SCAN+rVV10 predicts that FrNa2P in Pmmn has a conduction-band effective mass of 0.11 mₑ.
TM predicts that ordered Ga0.8Al0.2P0.6As0.4 in R3m has a conduction-band effective mass of 0.37 mₑ.
OFR2 predicts that Li2BaCd2SiGe in C2/m (remark: doubtful: it includes the strain energy of another functional's geometry) has a formation energy from the elements of -0.4 eV/atom.
PBEsol gives a (110)-oriented Sc2IrAl surface in P4/mmm (4.7 Å film) a specific surface energy of 1.6 J/m2.